Computed values

AM05 gives Pt₄Al₃GaGe₄ (#215) an energy of mixing from PtAlGe and PtGaGe in the F-43m structure of 0.242 meV/atom.